DFT (r2SCAN) gives interstitial F in amorphous InGaZnO4 of low density (5.24 g/cm³) (charge -1, as a fluoride ion, with F bonded to In at 2.20 Å, In at 2.30 Å, In at 2.60 Å) (remark: a learned potential made the glass) a harmonic frequency of the defect's highest localized mode with the host clamped of 320 cm^-1 and a Bader partial charge on that fluorine of -0.81 e.